Simulation summary

| crystal | case | functional | remark | core-level Zr 3d5/2 binding energy (from the vacuum level of the adsorbate-free surface, calibrated to one measured line) [eV] |
|---|---|---|---|---|
| bare, unpassivated (-111) surface of the monoclinic polymorph of ZrO2 | surface Zr atom (bonded to 6 O and H; 1.4 Å below the adsorbate-free surface's top heavy atom) beside intact adsorbed SiHMe3, coverage = 0.75/nm2 | PBEsol ΔSCF on r²SCAN+rVV10 geometries | its lab check passed, but had no case like this; its calibration, in a metal, may not carry over; at best metastable, as a reacted form is lower; less sure for a transition metal in a compound | 186.40 |